Computed values

At the DD-RSH-CAM level, FeC4N6 [P4_2/mnm] shows a computed electronic band gap of 5.59 eV.